First-principles data

BN in the cubic F-43m structure with 6.25% of the N atoms replaced by O (5.3×10²¹ cm⁻³), neutral dopants in a periodic supercell, undoped r2SCAN lattice parameters, without SOC; LAK on r2SCAN geometries (remark: not checked against measurements); electron Fermi energy (EF − Ec) with the donors replaced by host atoms and their electrons compensated by jellium: 1.112 eV
a free-standing (100) film of 6 cation layers cut from polar orthorhombic (Pca21) HfO2, polar axis c, 1×2 cell, bare, doped with 2 Dy for Hf and 1 O vacancy per 51 Å² cell, dopants in the outermost cation layer; LDA on r2SCAN+rVV10 geometries (remark: the same calculation in r2SCAN+rVV10 missed its lab check; the doped film is only metastable; the doped film is only metastable with the dopants in the middle; includes a rearrangement of a face with the dopants in the middle); energy change on moving Dy from the film's middle to the site, negative if favorable: -0.641 eV per Dy
hydroxylated α-Al2O3(0001) (5.1 terminal OH nm⁻², 5.1 bridging OH nm⁻²), reaction O-H* + ZrCl4 → O-ZrCl3* + HCl (first ligand exchange), cell area 1.37 nm²; r2SCAN+rVV10; product bond length r(Zr–O) for the newly formed bond: 1.89 angstrom
interstitial O in a non-crystalline In-Ga-Zn mixed oxide (In:Ga:Zn = 2:3:1 by moles of metal); HSE (remark: a learned potential made the glass; not checked against measurements; it may sooner change its charge at most sites; a lower hop is often missed); standard deviation over sites of the lowest single-hop barrier (charge 0, the O-O bond passes to another pair of O): 0.26 eV
near-interface V_In in a pseudomorphic In0.5Ga0.5As/InP(001) heterostructure, d = 5.1 Å from interface 1 into In0.5Ga0.5As, NN: 4 As; HSE (remark: one site in one model; one charge is only metastable; the defect moves or rebonds away from this site; not converged with the cell's size; this method missed its lab check); (+2/+1) charge transition level above the VBM of In0.5Ga0.5As: -0.24 eV; depth of the (+2/+1) level below the In0.5Ga0.5As conduction band minimum: 0.75 eV; (+2/+1) charge transition level above the VBM of InP: 0.23 eV; depth of the (+2/+1) level below the InP conduction band minimum: 1.09 eV; (+1/0) charge transition level above the VBM of In0.5Ga0.5As: 0.81 eV; depth of the (+1/0) level below the In0.5Ga0.5As conduction band minimum: -0.30 eV
MgO, gallium replacing magnesium complexed with lithium replacing magnesium, charge 0, atom: Li with 6 O at 2.12 to 2.19 Å, part of the defect; PBEsol ΔSCF on r2SCAN geometries (remark: such values missed their lab check, which had only other elements); Li 1s core-level shift with respect to Li_Mg in the -1 charge state: 0.40 eV
amorphous oxide with a metal composition of In:Ga:Zn = 1:4:1, O atom (neighbours Ga at 1.87 Å (which has 4 O), Ga at 1.94 Å (6 O), Zn at 1.95 Å (4 O), Zn at 2.39 Å (5 O)), sample 8, generated by quenching, no defect introduced, smeared by 1 eV, energy axis anchored to the peak position measured for ZnO; r2SCAN with half a core hole (remark: not checked against measurements; a learned potential made the glass); X-ray absorption cross-section σ at O K-edge peak 1 of 3: 0.87 Mb; peak absorption cross section at the oxygen K edge (2nd peak out of 3): 1.29 Mb; O K-edge NEXAFS cross section at the 3rd of 3 maxima: 1.39 Mb
aminated (001) surface of monoclinic HfO2 with 3.8 bridging NH2 and 3.8 bridging OH groups per nm², O atom (bonded to C, and to Hf of the surface; accepting an H bond from N) of intact adsorbed HCOOH, 0.95 nm⁻² coverage; r2SCAN ΔSCF on r2SCAN+rVV10 geometries (remark: not checked against measurements; the surface is metastable, as it has a lower form; at best metastable, as a reacted form is lower; less sure, as electrons probably drifted into a level that the hole pulls down); O 1s XPS chemical shift referenced to the O atom bonded to C in the free HCOOH molecule: -1.11 eV; final-state effect on the O 1s core-electron binding energy shift from O bonded to C in gaseous HCOOH: -1.80 eV
Ga-substituted Si3Ge (P-4m2, 0.521% of Si atoms replaced, dopant density 1.9×10²⁰ cm⁻³), ordered-alloy crystal, periodically repeated neutral dopant, C2v site next to 2 Si and 2 Ge, fixed undoped r2SCAN cell, no spin–orbit coupling; LAK on r2SCAN geometries (remark: not checked against measurements; another form is close in energy, and other methods may prefer it); undoped-host energy of the Γ–Z conduction valley 0.33 of the way from Γ toward Z, measured from the CBM: 0.156 eV; doping-induced change in the energy of the conduction valley at 0.33 of the way along Γ→Z relative to the CBM: 0.001 eV
gaseous MnEt(CO)5, name: pentacarbonyl(ethyl)manganese; ωB97M-V without VV10//ωB97X-D3(BJ) (remark: not checked against measurements); mean static electronic polarizability ⟨α⟩: 19.1 Å3
W(CO)6 on the bare nickel (111) surface, coverage 1.20 per nm², reacted: split into WC4O4 (on Ni) and 2 × CO (on Ni), 2 W-C bonds opened and 2 W-O bonds formed; rev-vdW-DF2 (remark: the same calculation in r2SCAN+rVV10 missed its lab check; other products may be lower); reactive adsorption energy from the gas (negative if exothermic): -2.77 eV
bulk SiGe (F-43m) in which 1.56% of the silicon sites are occupied by selenium (impurity density 3.7×10²⁰ cm⁻³), ordered alloy, periodic neutral dopants on -43m-symmetry sites, pristine r2SCAN cell, no SOC; HSE06 on r2SCAN geometries (remark: not checked against measurements; its carriers are neither clearly free nor bound); calculated average in-gap impurity band energy relative to the VBM: 0.81 eV; calculated lower edge of the impurity band (IB) in the bandgap relative to EV: 0.45 eV; calculated top of the impurity band in the band gap, measured from the valence band maximum: 0.94 eV; occupied fraction of the impurity-derived gap states: 98 %; weight of the in-gap impurity states on the Se site: 11 %; contribution of the atoms neighboring Se to the in-gap impurity band: 40 %
initially clean Ta(110) after adsorption of 9.8 O atoms per nm², reaction 1/2 O2(g) → O(surface), 0.92 nm² supercell; rev-vdW-DF2//r2SCAN+rVV10 (remark: r2SCAN+rVV10 missed its lab check); avg. reaction energy, zero to current coverage: -4.88 eV; ΔEr averaged over the coverage interval starting at 6.5 nm⁻² and ending at this coverage: -4.61 eV
product complex (PC) for the ligand exchange MoF6(g) + In(CH3)3(g) → Mo(CH3)F5(g) + In(CH3)2F(g), singlet spin state; ωB97X-D3(BJ); r(In–F) for the bond made in the reaction: 2.18 angstrom; In-F Mayer bond order (bond formed by the reaction): 0.27
GaAs(110)-supported Bi_4 cluster (bare support), not reacted with the substrate; HSE06+D3(BJ)//r2SCAN+rVV10 (remark: the same calculation in r2SCAN+rVV10 missed its lab check); E_upright/heaped − E_flat: 0.82 eV
O vacancy with 2 added F atoms near the amorphous HfO2/amorphous SiO2 interface, a-HfO2 side of interface 1, d = 5.5 Å; r²SCAN (remark: one site in one model; not checked against measurements); EB (bound if positive) relative to 2 separate interstitial F atoms at 4.7 Å in a-HfO2, for EF = E_CBM(a-HfO2): 0.07 eV
the reaction Ti(N(CH3)2)2Cl2* → Ti(CH3NCH2)(N(CH3)2)Cl2* + H* on Al-terminated Al3Ti(110) precovered with 17.1 H per nm², 1.4 nm² cell; harmonic transition-state theory on rev-vdW-DF2 (remark: this method missed its lab check on clean surfaces' barriers; the barrier may be far too high, as the path may not begin at the reactant's lowest pose; the layer rearranges into a higher form than its reference, and a lower one may exist; the search may have missed a lower arrangement of the layer; the barrier may be too low, as DFT didn't follow the whole path; may be too fast, as any rise to the separated fragments isn't counted); log10(reaction probability per collision from the gas) at 300 °C, site blocking by the layer ignored: -6.3
the first transition state in the aqueous cleavage of the Si-O bond of Si(OH)2-O in the ring Si(OH)2O(SiH2O)2 (a cluster model of strained SiO2) by HF with HCl, 3 further explicit waters, etchant at 1 mol/L, its parts already together, associative path; at this point: Si-F forms and H transfer; ωB97M-V/SMD//B3LYP-D4; Si(central)–O(leaving) Wiberg index: 0.69; IAO net charge q(Si) of the central atom: 1.91 e; net atomic charge of the leaving O from IAO population analysis: -1.02 e; Wiberg bond order (WBO) of the forming silicon–fluorine bond: 0.23
reaction Al(N(CH3)2)3* + CuCl* → Al(N(CH3)2)3Cl* + Cu* on Al/Cu-terminated θ-CuAl2(101); RPBE//rev-vdW-DF2 (remark: this method puts whole depositions too far uphill; the surface itself rearranges); surface reaction energy ΔE, each adsorbate in its own cell: 0.16 eV
Al3Hf [I4/mmm, #139], freestanding 0.47-nm-thick (112)-oriented thin film, TiAl3-type structure, 2 atomic layers, 300 K, conduction along [11-1]; PBEsol on rescaled r2SCAN geometries (remark: not checked against measurements); ballistic conductance per unit width at E − EF = -0.2 eV: 3.00 G₀/nm; ballistic conductance per unit width at E − EF = -0.1 eV: 2.40 G₀/nm; ballistic conductance per unit width at E − EF = +0.1 eV: 2.50 G₀/nm; ballistic conductance per unit width at E − EF = +0.2 eV: 2.68 G₀/nm
F⁻-induced Si–N bond scission in Si(NH2)2(OH)-NHSiH3 (a cluster representing silicon nitride) in water, associative pathway, 6 additional explicit waters, etchant concentration 1 mol/L; ωB97M-V/SMD//B3LYP-D4 (remark: this method missed its lab check); electronic energy of the reactant complex relative to the isolated reactants: -56.8 kJ mol⁻¹; electronic energy change from the separated reactants to the first transition state (forming the Si-F bond): -28.3 kJ mol⁻¹; ΔEel (separated reactants → INT1 adduct): -46.8 kJ mol⁻¹; ΔE_elec of the H-transfer transition state TS2 vs. separated reactants: -2.6 kJ mol⁻¹; electronic energy change on forming the second intermediate (an adduct) from the isolated reactants: -21.2 kJ mol⁻¹; ΔE‡_elec (separated reactants → TS3, Si–N bond rupture with H transfer): -8.0 kJ mol⁻¹
clean AlN(10-10), reaction B(C2H5)3(g) → B(C2H5)2* + C2H5* (dissociative adsorption; B(C2H5)2 goes to the N atom and C2H5 to the Al atom) at two bonded surface atoms (bare Al and bare N), 1.23 nm² cell; r2SCAN+rVV10 (remark: this method missed its lab check on barriers); Ea (from the adsorbed state): 0.00 eV; saddle-point energy relative to the reactant asymptote: -2.09 eV; energy barrier in the reverse direction: 0.38 eV
BP (F-43m) with C on 6.25% of the P sites (2.7×10²¹ cm⁻³), periodic array of neutral dopants, at the undoped r2SCAN lattice, no spin-orbit coupling; LAK on r2SCAN geometries (remark: not checked against measurements); Fermi-surface band velocity as a fraction of the undoped band's, corrected for folding by the dopant superlattice: 0.99; spectral weight of the unfolded band at the Fermi surface: 97 %; fraction of the band's weight on carbon at the Fermi surface: 4.3 %; projection of the pristine host band onto the atom the dopant replaces, at the Fermi surface: 3.6 %
Si3H8(ads) → SiH3SiHSiH3(ads) + H(ads) on NiSi2(111) (Si termination, Cl precoverage 8.7 nm⁻²), supercell area of 1.15 nm²; RPBE//rev-vdW-DF2 (remark: not checked against measurements; the surface itself rearranges); surface reaction energy ΔE, each adsorbate in its own cell: 1.77 eV